DFT results

DFT-r2SCAN run on CeSnOS2 (P4/nmm, tetragonal) finished: nearest neighbours (Ce–O) = 2.33 Å, nearest neighbours (Sn–S) = 2.54 Å
DFT-r2SCAN run on Co3RhAl4 (P4/mmm, tetragonal) finished: states at the Fermi level = 0.22 per eV per atom